Simulation summary

Crystal; Symmetry; System; Functional; Remark; Result
H5NCl2; Imm2; +3.6% [010]/[001] shear strain; HSE06+D3; doubtful; orientationally averaged effective hole mass (harmonic average) 1.783 m_e
Sb2AsTe; R-3m; in the unit cell of Bi2AsTe; r2SCAN+SOC; doubtful; "electronic density of states near the Fermi level (within about 0.2 eV) 0.648 states/eV per atom; mean magnitude of the group velocity on the Fermi surface 8.417 10⁵ m/s"
Pt4Ni5; C2/m; spins ferromagnetic; v2-sregTM; -; "electronic density of states near the Fermi level (within about 0.4 eV) 1.228 states/eV per atom; near-EF spin polarization -50.53 %; maximum local spin moment 0.823 Bohr magnetons"
xenon; Im-3m; -; DFT (LDA); -; mean atomic volume 50.5 Å^3/atom
Al5Ag4Ni; P3m1; -; EAM (force field); doubtful: it relaxed to a cell whose proportions differ from the given one's by over 8%; "Hill-averaged shear modulus GH 30.24 GPa; Hill Young's modulus EH 82.10 GPa; C11 153.7 GPa; C12 84.99 GPa; C13 61.34 GPa; C33 145.4 GPa"
C2N2S; Pbca; +1% biaxial strain in the (100) plane; r2SCAN+D3(BJ)-ATM; -; calculated min. direct gap 4.016 eV
CoCr3; Pm-3n; [001] axis strained uniaxially by -1.6%; DFT (r2SCAN); doubtful; mean atomic volume 11.1 Å^3/atom
Al3Co6MoNb2; P4/mmm; -; DFT (r2SCAN); -; electronic density of states near the Fermi level (within about 0.4 eV) 0.609 states/eV per atom
AgAlBa2O4; P4/mmm; -; DFT (r2SCAN); -; "C33 162.8 GPa; C44 28.15 GPa; Poisson's ratio (Voigt–Reuss–Hill average) 0.314; vL (polycrystal) 5.055 km s⁻¹; isotropic aggregate VS 2.633 km s⁻¹; elastic Debye temperature θD 350.7 K"
tetragonal tungstic oxide; P4/ncc; [001] axis strained uniaxially by +1.5%; DFT (PBEsol); doubtful; orientationally averaged effective hole mass (harmonic average) 1.786 m_e
Co5USi3; P4/mmm; +2.25% biaxial strain in (001), no Poisson relaxation; hybrid DFT (HSE06); -; calculated energy band gap 0.00 eV
Au4Ga; I-42m; -; DFT (r2SCAN); -; electronic density of states near the Fermi level (within about 0.2 eV) 0.362 states/eV per atom